First-principles data

- Be2CuScTe4 in I-42m: HSE06 elastic stiffness coefficient c33 88.64 GPa, elastic stiffness coefficient c44 21.38 GPa, νH 0.333, speed of sound (longitudinal, polycrystalline) 3.945 km/s, transverse wave speed cT in a polycrystalline solid 1.976 km/s, Debye temperature (elastic) 221.8 K
- LiBa2CuP2 in P-6m2: PET-OMat-S (machine-learned potential) V/N 25 Å3/atom
- Hf2GaAl3 in R-3m: r2SCAN (remark: doubtful) density of electronic states g(E) within roughly 0.2 eV on either side of the Fermi level 0.255 states/eV per atom
- Cd2Hg2STe3 in P3m1, -0.5% biaxial strain in the (0001) plane: Stillinger-Weber (force field) energy difference ΔE with respect to the unstrained lattice 0.423 meV/atom, mean biaxial stress (tension positive) -0.434 GPa
- TiNi3AlGa in Pmm2: PBEsol density of electronic states g(E) within roughly 0.2 eV on either side of the Fermi level 0.764 states/eV per atom
- Li2SnTe3 in Imm2: PBEsol (remark: doubtful) static dielectric constant κ 11
- Co2PdFe9 in P4/mmm: r2SCAN magnetic moment per atom 2.4 μB/atom
- NiCu in Pm-3m, on the lattice of IrCu: PBEsol+DMFT maximum PM-phase persistent d-shell moment 0.415 μB, largest instantaneous d-shell magnetic moment 1.017 μB, quasiparticle mass renormalization 2.921